Simulation summary

Compound & Space group & Case & Functional & Calculated band gap [eV] & measured \\
\hline
SiTi & Fm-3m & -1% biaxial strain in the (001) plane & DFT-LDA & 0.00 & unstrained SiTi (Pnma): band gap 0 eV (metallic, no gap) \\
GaSb & - & freestanding sheet & PBE+D3 & 0.00 & - \\